First-principles data

According to r2SCAN+D3(BJ), trigonal CsRb2I3 [No. 164] has an enthalpy of mixing ΔH_mix from the Pm-3m end members CsI and RbI of 6.264 meV atom⁻¹.

At the DFT (r2SCAN) level, YGa2 [P6/mmm] (at 4 GPa) shows a ΔV/V0 of -4.473 %.

According to PET-OMAD-S (machine-learned potential), cubic carbon (C) [No. 227] (-0.8% uniaxial strain along [001]) (remark: without LO-TO splitting) has a highest Γ-point phonon frequency of 1300 cm⁻¹. In experiments on unstrained C (diamond, Fd-3m), the highest zone-centre phonon is 1332 cm⁻¹ (single crystal, T2g, Raman).

According to DFT (PBEsol), zinc-blende boron monophosphide [No. 216] (+1.6% uniaxial strain along [001]) has a Poisson's ratio (Voigt–Reuss–Hill average) of 0.129, a speed of sound (longitudinal, polycrystalline) of 11.26 km s⁻¹, a shear sound speed (polycrystalline) of 7.354 km s⁻¹ and a Debye temperature derived from elastic moduli of 1058 K. Experiment gives unstrained BP (F-43m) a Poisson's ratio of 0.19 and a Debye temperature of 982 K.

According to DFT (PBEsol), cubic MgAl [No. 227] has a density ρ of 2.236 g/cc, a ⟨dNN⟩ of 2.914 Å, a lattice parameter a of 6.729 Å and an average nearest-neighbor distance at the 8-coordinate Mg site of 2.914 Å.

According to DFT (PBEsol), tetragonal ZrVB2 [No. 123] has a Debye temperature derived from elastic moduli of 644.6 K.

At the optB86b-vdW level, tetragonal Al2BP3 [No. 119] (+0.5% uniaxial strain along [100]) shows a mh* (harmonic average over directions) of 0.344 m_0.

At the DFT (PBE) level, cubic potassium metatantalate (-2.4% biaxial strain in the (001) plane) shows an energy relative to the unstrained structure of 24.29 meV atom⁻¹ and a mean in-plane stress σ∥ (positive = tensile) of -13.16 GPa.